SnAg2GeS4 (space group Pmn21), n-type carriers; r2SCAN+SOC; peak relaxation-time-normalized power factor at room temperature: 27 ×10¹⁰ W/(m K² s); peak relaxation-time-normalized power factor at 600 K: 58 ×10¹⁰ W/(m K² s); peak relaxation-time-normalized power factor at 900 K: 72 ×10¹⁰ W/(m K² s)
Mg2Ge2As3P (space group C2), holes in the valence band; HSE06+SOC; peak relaxation-time-normalized power factor at room temperature: 9.0 ×10¹⁰ W/(m K² s); peak relaxation-time-normalized power factor at 600 K: 29 ×10¹⁰ W/(m K² s); peak relaxation-time-normalized power factor at 900 K: 50 ×10¹⁰ W/(m K² s)